DFT-r2SCAN gives perfect-lattice bcc W (pulled normal to (112) at 0 K with the lateral lattice held and no shear, in its smallest cell, which allows no slip, tension positive) a σ_nn(ε = 0%) of -0.2 GPa, a σ_nn(ε = 3%) of 13.9 GPa, a σ_nn(ε = 6%) of 25.0 GPa, a σ_nn(ε = 9%) of 33.7 GPa, a σ_nn(ε = 12%) of 39.4 GPa and a σ_nn(ε = 15%) of 43.2 GPa.

DFT-HSE06 predicts that a Pb substitutional on Ge (Pb_Ge) in alpha-GeSe (space group Pnma, No. 62) has a single stable charge state of the dopant of 0.00 e.

r²SCAN+rVV10 gives the etch step (*Si)(*SiF)2SiF + H2O(g) → (*Si)(*SiF)2Si(OH) + HF(g) (H2O replacing F) on Si(110), with one F on each top Si atom (1.25 nm² cell) (remark: its k-points omit Γ, so the gap may be too wide) a pre-reaction highest occupied energy level of the slab with respect to vacuum of -7.01 eV, a pre-reaction lowest unoccupied energy level of the slab with respect to vacuum of -5.02 eV and an E_HOMO − E_vac of the slab (after the step, any gaseous product desorbed) of -6.88 eV.

ωB97M-V/SMD//B3LYP-D4 predicts that the first saddle point on the reaction path for Si–N bond breaking by water with H3PO4 assistance in the water-solvated SiCN model cluster Si(OH)3-NHSi(CH3)3 (3 further explicit waters, etchant at 1 mol/L, associative path; at this point: Si-O forms) has a Si-N Wiberg bond order (bond to the leaving group) of 0.52, a central Si atomic charge (IAO) of 1.86 e, a leaving-nitrogen IAO charge of -0.92 e and a WBI of the forming Si–O bond of 0.23.

HSE06//r²SCAN+rVV10 predicts that the reaction HCl(g) → HCl(surface, split or whole) on H-terminated Ge(100)-(2×1), one H per dimer atom, with 1.6 HCl per nm² adsorbed (1.28 nm² cell) (remark: r2SCAN+rVV10 missed its lab check on metals; a rebuilt layer, which a real surface needn't reach) has an average reaction energy from zero to this coverage of -0.43 eV and an average ΔE of reaction over the coverage range from 0.8 per nm² to the present coverage of -0.44 eV.

optB86b-vdW on r²SCAN geometries gives Os on Ti's site in Ti3SiC2 (space group P63/mmc) (the lowest of the inequivalent sites) (remark: not checked against measurements) a defect formation energy of dissolved Os, chemical potentials fixed by bulk Os and bulk Ti of 2.17 eV.

rev-vdW-DF2 gives the elementary step N2H4(ad) → NH2NH(ad) + H(ad) on acac-modified Ru(10-15) (ligand density 1.8 nm⁻²) (1.69 nm² cell, acac: acetylacetonate) (remark: this method missed its lab check on clean surfaces' barriers; any barrier to entering the layer is left out) a transition-state level on the energy profile, with the gas-phase reactant as zero of -1.69 eV.

HSE06 ΔSCF on r²SCAN geometries predicts that a Zn atom (with a share of the trapped electrons; neighbours O at 1.93, 2.04 and 2.05 Å; nearest metal Zn at 2.48 Å; 4.13 Å from the defect) at interstitial H (charge -1; as a hydroxyl; nearest metals Zn at 2.3 Å, Zn at 2.4 Å, Zn at 2.6 Å, Zn at 2.7 Å and Ga at 3.0 Å) in amorphous oxide of Ga and Zn in the atomic ratio 1:2 (remark: not checked against measurements; a learned potential made the glass; metals trap two of the electrons, and in HSE06 such forms are almost never as stable as charge +1; includes a lasting rearrangement of the glass; without the cell's charged background, about 0.2 eV higher per unit of positive charge) has a Zn 2p core-level binding energy shift relative to the Zn average in the defect-free film of -0.53 eV.

transition-state theory on r²SCAN+rVV10 gives the reaction Si-C + HCl → Si-Cl + H-C of one molecule with one Si-C bond in amorphous Si-O-C network in which 9% of the atoms are C and none are H (model stoichiometry Si42C10O64) (at one 1.97 Å bond picked for a low transition state, with the attacked Si bonded to 2 O and 2 C, and the leaving C to 4 Si at angles of 84°, 104° and 129° to the bond) (remark: not checked against measurements; the glass is a bond-switching model; may be several orders of magnitude too high; no tunnelling or back reaction) a log10 rate coefficient (s⁻¹, molecule already at the bond, 25 °C) of -11.5 and a base-10 logarithm of the per-bond reaction rate in s⁻¹ under equilibrium with the gas phase (p = 1 bar, T = 25 °C) of -13.3.

PBEsol ΔSCF on r²SCAN+rVV10 geometries gives a surface Ta atom (bonded to 5 N, and to N of the adsorbate; 0.5 Å below the adsorbate-free surface's top heavy atom; one of 2 alike) beside intact adsorbed Ta(NMe2)5 on bare cubic TaN(100), distorted (coverage 0.65 per nm²) (remark: its lab check passed, but had no case like this; the thin slab distorts; the surface is metastable, as it has a lower form; partly dissociated, with a bond stretched by over 18%; the slab is probably too thin, so it may be 0.4 eV off) a Ta 4f7/2 relative binding energy (substrate line set to zero) of -0.20 eV.

HSE06 ΔSCF on r²SCAN geometries predicts that an O atom (neighbours Zn at 1.98 Å (which has 3 O), Zn at 1.99 Å (4 O), Zn at 2.02 Å (4 O), In at 2.30 Å (6 O); 2.33 Å from the defect) at an O vacancy holding one H (charge +1; as H on metal; the missing O was bonded to 4 Zn; nearest metals Zn at 1.9 Å, Zn at 1.9 Å, Zn at 1.9 Å, Zn at 2.2 Å and Ga at 3.4 Å) in In-Ga-Zn oxide (amorphous, 5:1:6 metal atomic ratio) (remark: not checked against measurements; a learned potential made the glass; without the cell's charged background, about 0.2 eV higher per unit of positive charge) has an O 1s core-level binding energy shift relative to the O average in the defect-free film of 0.42 eV.

ωB97X-D3(BJ) gives the gas-phase formation of GeH3Br and H2 from GeH4 and HBr by protonolysis a reaction entropy ΔS_r (298 K, 1 bar) of -10.1 J/(mol K) and a zero-point vibrational energy contribution to the heat of reaction of -4.2 kJ/mol.

DFT-r2SCAN gives oxygen interstitial close to the amorphous HfO2/amorphous SiO2 interface (1.0 Å into the amorphous HfO2 from interface 2, bonded to 2 Hf + 1 O at charge +2, bonded to 2 Hf + 1 Si at charge -2, Fermi level at the VBM of amorphous HfO2, against O2 molecules) (remark: one site in one model; the defect moves or rebonds away from this site; not checked against measurements) a formation energy for a defect charge of 0 of 0.39 eV and a formation energy for a defect charge of -1 of 1.99 eV.

r²SCAN+rVV10 predicts that a C atom (in C4H11GaN2; bonded to 2 H and N) of the adsorbed product of the step O-Ga(NMe2)2* + H → O-Ga(NMe2)(NMeCH2)* + H2 (earlier: Ga(NMe2)3 monomer binds at O-H and loses NMe2 as HNMe2) on silanol-terminated SiO2 (α-cristobalite, (101) face) with 4.9 single ≡Si–OH sites per nm² (coverage 0.61 per nm²) (remark: the product may have lower forms) has a shortest C–H bond length of 1.08 angstrom, a maximum C–H bond length of 1.09 angstrom, a d(C–N) of 1.38 angstrom and a height z (z = 0 at the top heavy atom of the adsorbate-free surface) of 1.5 angstrom.

DFT-r2SCAN predicts that ZrO2 (polar orthorhombic Pca2₁) doped with In on 6.25% of the cation sublattice and charge-balanced by vacancies on 1.56% of O sites ((111) film at -2% biaxial strain, one quasi-random Zr30In2O63 cell, uniform polarization reversal with the polar and spacer layers swapping roles) (remark: the same calculation in r2SCAN+rVV10 missed its lab check; real films switch at far lower fields) has an E_c,int from the path's maximum slope, forward direction of 5.9 MV/cm and a homogeneous-switching coercive field from the path's steepest slope, backward of 4.0 MV/cm.

DFT-r2SCAN gives a pair made of a Be substitutional on In and a Sn substitutional on In (Be_In–Sn_In) in zincblende InP (space group F-43m, No. 216) (charge 0, Cs symmetry, local vibrational mode: the 3rd highest of 6) a mode kinetic energy fraction on the defect Be of 0.78, a kinetic energy distribution (KED) fraction for one phosphorus atom 2.28 Å from the defect's beryllium of 0.07, a kinetic energy distribution (KED) fraction for one phosphorus atom 2.32 Å from the defect's beryllium of 0.06, a fraction of the mode's kinetic energy on a P atom 2.26 Å from the defect's Be atom (larger fraction of 2 such atoms) of 0.03, a mode KE fraction on one P at 2.26 Å from defect Be (lower of 2 values) of 0.03 and a tilt of the defect Be atom's oscillation direction away from ⟨111⟩ of 14 deg.

ωB97M-V/SMD//B3LYP-D4 predicts that the second transition state in the aqueous oxidation of the Si-Sn bond of SiH2(OH)-SnH3 (a cluster model of SiGeSn) by HO2⁻ (3 further explicit waters, etchant at 1 mol/L, multistep oxidation; at this point: Sn-O forms, Si-Sn breaks, O-O breaks and H transfer) has a Si-Sn Wiberg bond order (bond to the leaving group) of 0.67, a central Si atomic charge (IAO) of 1.02 e and a leaving-tin IAO charge of 0.32 e.

DFT-r2SCAN gives dissolved K in TiN (space group Fm-3m) (rich limits set by the pure elements or spontaneous vacancies, ignoring other compounds) (remark: this method missed its lab check) an equilibrium activation energy Q for diffusion via Ti vacancies in the Ti-rich limit, measured from its lowest-energy site of 5.79 eV and an equilibrium activation energy Q for diffusion via Ti vacancies in the N-rich limit, measured from its lowest-energy site of 3.57 eV.

r²SCAN-D4/SMD//B3LYP-D4 gives the aqueous cleavage of the Ge-Ge bond of Ge(GeH3)2(OH)-GeH3 (a cluster model of germanium) by F⁻ with NH4⁺ (3 further explicit waters, etchant at 1 mol/L, its parts already together, direct path with no adduct) (remark: this method missed its lab check; no saddle was found, so a constrained structure stands in for it) a free energy of TS1 (forming Ge-F, breaking Ge-Ge) relative to isolated reactants at 25 °C of 119.4 kJ/mol.

DFT-r2SCAN predicts that AlN (P63mc) with Ge on 1.39% of the Al sites (6.7×10²⁰ cm⁻³) (periodic array of neutral dopants, at the undoped r2SCAN lattice, site symmetry 3m) (remark: not checked against measurements) has a mean NN distance d_NN of Ge of 2.032 angstrom, a d_min(Ge–NN) of 2.000 angstrom, a length of the longest bond between germanium and its nearest neighbours of 2.128 angstrom, a Ge off-center displacement of 0.03 angstrom, a magnetic moment per dopant atom of 1 μ_B and an average distance from the original host atom to its nearest neighbors before substitution of 1.891 angstrom.

DFT-r2SCAN gives an O atom (bonded to 1 In and 2 Ga; 3.59 Å from the defect) at interstitial H (charge +1; as a hydroxyl; nearest metals Ga at 2.3 Å, Ga at 2.6 Å, In at 2.7 Å, Zn at 3.0 Å and Ga at 3.2 Å) in In-Ga-Zn oxide (amorphous, 1:4:1 metal atomic ratio) (remark: not checked against measurements; a learned potential made the glass; without the cell's charged background, about 0.2 eV higher per unit of positive charge; with the core hole its sign may differ) an initial-state chemical shift of the O 1s binding energy from its mean in the defect-free film of -0.33 eV and an initial-state oxygen 1s core-electron binding energy minus that of the same atom without the defect of 0.16 eV.

transition-state theory on RPBE gives one Cr adatom at the A step of Ni(111), the step with a square microfacet (remark: the same calculation in r2SCAN+rVV10 missed its lab check on barriers; only a scale, as the barrier is under 3 kT) an on-terrace surface-diffusion hopping rate per path at 25 °C of 3.7e+11 s⁻¹, an on-terrace surface-diffusion hopping rate per path at 100 °C of 4.9e+11 s⁻¹, an on-terrace surface-diffusion hopping rate per path at 250 °C of 6.8e+11 s⁻¹ and an on-terrace surface-diffusion hopping rate per path at 400 °C of 8.1e+11 s⁻¹.

DFT-r2SCAN gives an O atom (bonded to 2 In and 1 Ga; 2.97 Å from the defect) (the higher in coupling of 2 such) at an O vacancy (charge +2; the missing O was bonded to 1 In and 2 Ga; nearest metals Ga at 1.7 Å, Ga at 1.8 Å, In at 2.1 Å, Ga at 2.9 Å and Ga at 3.2 Å) in amorphous oxide of In and Ga in the atomic ratio 1:1 (remark: such values missed their lab check; a learned potential made the glass; includes a lasting rearrangement of the glass) a ¹⁷O QCC (C_Q) of 5.92 MHz and an electric field gradient asymmetry parameter of 0.28.

DFT-PBEsol gives Si randomly substituted for Al in RuAl (space group Pm-3m, No. 221) (11.8 per 100 lattice sites, or 24% of the Al sites) a typical nearest-neighbor distance d(Si–Si) of 3.04 angstrom, a typical distance d(Si–Al) to the closest Al atom of 2.94 angstrom, a typical distance d(Si–Ru) to the closest Ru atom of 2.49 angstrom, a typical nearest-neighbor distance d(Al–Al) of 2.92 angstrom, a typical distance d(Al–Ru) to the closest Ru atom of 2.55 angstrom and a typical nearest-neighbor distance d(Ru–Ru) of 2.89 angstrom.